{"compound": "GeSi2O6", "space_group": "C2/c", "system": "electrons", "method": "HSE06 + SOC", "thermoelectric power at 600 K and a carrier density of 1e+18 cm⁻³ [μV K⁻¹]": -505, "thermoelectric power at 600 K and a carrier density of 1e+19 cm⁻³ [μV K⁻¹]": -309, "thermoelectric power at 600 K and a carrier density of 1e+20 cm⁻³ [μV K⁻¹]": -132}